Computed values

| compound | case | method | nearest-neighbor distance averaged over all atoms [Å] | distance between the outermost atomic planes [Å] | minimum distance d_min from a substitution site to any atom in the rest of the slab [Å] |
|---|---|---|---|---|---|
| Co4Fe3 | (001) film, ~10 Å thick ({100} of the parent cubic lattice), outermost Co replaced by Mn | PBEsol | 2.449 | 8.740 | 2.520 |